Computed values

We ran RPBE-D3//r2SCAN+rVV10 on ZnEt2 adsorbed on fluorinated rutile TiO2(110), with 5.2 terminal F and 5.2 bridging F per nm² (coverage 0.87 per nm², reacted: its Zn on 2 F and 1 O, rearranged, and in the adsorbate 1 Zn-C bond opened and 1 Zn-H and 1 C-C bonds formed) (remark: not checked against measurements; depends on the slab's thickness; the surface is metastable, as it has a lower form; other products may be lower) and found that its reactive adsorption energy from the gas (negative if exothermic) is -2.06 eV. We ran CCSD(T)//ωB97X-D3(BJ) on the gas-phase ion-pair formation e⁻ + Al(OEt)2 → Al(OEt)⁺ + OEt⁻ + e⁻ (remark: not checked against measurements) and found that its thermochemical threshold energy at 0 K is 9.73 eV. We ran rev-vdW-DF2//r2SCAN+rVV10 on the reaction O-[C4H12NSi]* + HfCl4 → O-HfCl3* + [C4H12NSi]Cl at a full inhibitor layer of bis(dimethylamino)dimethylsilane (bound by SiMe2(NMe2)2 + H* → SiC4H12N* + C2H7N; 1.7 per nm²) on amorphous HfO2 with 6.7 OH per nm² (1.19 nm² cell) (remark: not checked against measurements; one patch of a glass that a learned potential made) and found that its reaction energy (from the separated reactants to the adsorbed products) is -0.10 eV and its reaction energy (from the separated reactants to the separated products) is 0.25 eV. When the reaction HfI4 → HfI3* + I* on amorphous WO3 slab with a surface OH density of 4.1 per nm², modeling the native oxide on tungsten (1.46 nm² cell) is calculated with optB88-vdW//r2SCAN+rVV10 (remark: not checked against measurements; one patch of a glass that a learned potential made), the reaction energy (from the separated reactants to the adsorbed products) is -1.28 eV. When H loss from cyclo[CH2CH2CH2CHCH]* to the surface, giving cyclo[CH2CH2CHCHCH]* + H*, on Mo(321) is calculated with r2SCAN+rVV10//rev-vdW-DF2 (remark: the same calculation in rev-vdW-DF2 missed its lab check), the activation barrier from the adsorbed reactant is 0.21 eV and the energy of the transition state relative to the gas-phase reactant is -1.98 eV. When a substitutional copper impurity at the indium site in bixbyite In2O3 in Ia-3, No. 206 (charge -1, spin 1/2, on the In site with 6 O at a mean 2.19 Å, about C2 symmetry, nucleus: In with 6 O at 2.11 to 2.22 Å, 3.4 Å from the atom with the most spin, mean of 2 alike) is calculated with DD-PBE0 on HSE06 geometries, the quadrupole coupling eQVzz/h of ¹¹⁵In is 146 MHz and the net spin on the atom (in its Voronoi cell) is 0.000 electrons. We ran r²SCAN on wurtzite AlN with Sc on 4.17% of the cation sites (stress-free, one quasi-random Al46Sc2N48 cell, uniform polarization reversal through the layered hexagonal structure) and found that its spontaneous polarization (half the charge switched along c) is 132.2 μC/cm². When the divacancy in Ge (at the measured lattice, charge -1, spin 1/2, about Cs symmetry, nucleus: Ge with 3 Ge at 2.47 to 2.49 Å, 4.39 Å from the atom with the most spin) is calculated with HSE06 (remark: this charge is never the stable one; may be spin-contaminated; the isotropic part lacks core polarization), the isotropic ⁷³Ge hyperfine coupling a is 123 MHz and the axial ⁷³Ge hyperfine coupling b (A∥ = a + 2b) is 8.98 MHz. When a substitutional hafnium impurity at the aluminum site in alpha-Al2O3 in R-3c, No. 167 (in its lowest form at each charge) is calculated with r²SCAN (remark: not checked against measurements), the relaxation volume (charge +1, Fermi level at the valence band top) is 10.3 Å³, the relaxation volume (charge +1, Fermi level at the conduction band bottom) is 18.2 Å³, the slope of the formation energy with tensile biaxial strain in the (001) plane (charge +1, Fermi level at the valence band top) is -204 meV/% and the slope of the formation energy with tensile strain under uniaxial stress along [100] (charge +1, Fermi level at the valence band top) is -72 meV/%. We ran RPBE-D3(0) on r2SCAN+rVV10 geometries on one H2O molecule on free-standing monolayer h-BN with a triangular nine-atom hole (six B and three N) whose 9 rim atoms each carry one H (remark: r2SCAN+rVV10 missed its lab check on the few such cases measured) and found that its adsorption energy (in its physisorption well on the way in, negative if bound) is -0.480 eV, its energy relative to the free gas (in its well within the opening) is -0.48 eV and its adsorption energy (in its physisorption well on the way out, negative if bound) is -0.390 eV. When a surface Si atom (bonded to 4 O, and to N of the adsorbate; 1.4 Å below the adsorbate-free surface's top heavy atom) beside intact adsorbed Zr(NMe2)4 on amorphous SiO2 with a surface OH density of 4.1 nm⁻² (coverage 0.69 per nm²) is calculated with PBEsol ΔSCF on r2SCAN+rVV10 geometries (remark: its lab check passed, but had no case like this; one small patch, and a learned potential made the glass; the surface is metastable, as it has a lower form; at best metastable, as a reacted form is lower), the core-level Si 2p3/2 binding energy (from the vacuum level of the adsorbate-free surface, calibrated to one measured line) is 107.94 eV and the core-level Si 2p3/2 binding-energy shift (relative to the substrate's own line) is -0.65 eV. When B on Mg's site next to a vacancy of Mg in MgO in Fm-3m (in its lowest form at each charge) is calculated with HSE06 (remark: not checked against measurements), the change in formation energy at a hydrostatic volume change of -1.5% (charge -1, Fermi level at the valence band top) is 23 meV, the change in formation energy at a hydrostatic volume change of +1.5% (charge -1, Fermi level at the valence band top) is -35 meV, the change in formation energy at -2% biaxial strain in the (001) plane in the most favourable orientation (charge -1, Fermi level at the valence band top) is -170 meV, the change in formation energy at +2% biaxial strain in the (001) plane in the most favourable orientation (charge -1, Fermi level at the valence band top) is -189 meV, the change in formation energy at -1% strain under uniaxial stress along [110] in the most favourable orientation (charge -1, Fermi level at the valence band top) is -85 meV and the change in formation energy at +1% strain under uniaxial stress along [110] in the most favourable orientation (charge -1, Fermi level at the valence band top) is -102 meV.